First-principles data

Compound  Space group  System  Theory  Remark  Result
lanthanum(III) bromide  No. 148  cell parameters taken from YBr3  LDA  -  bulk modulus B 14 GPa
Mg3Sb2O8  No. 64  -  PBEsol  doubtful  hole conductivity effective mass (directional harmonic mean) 2.360 m₀
Ni3Al3Si  R-3m  -  PBEsol  -  second-order elastic constant C33 301.6 GPa; second-order elastic constant C44 73.83 GPa; isotropic Poisson ratio (VRH) 0.277; longitudinal sound speed in the polycrystalline material 7.138 km s⁻¹; isotropic aggregate VS 3.966 km s⁻¹; Debye temperature from elastic wave velocities 563.6 K
Cs2Cd2AsBi  No. 99  -  revTPSS  -  formation energy -0.3 eV per atom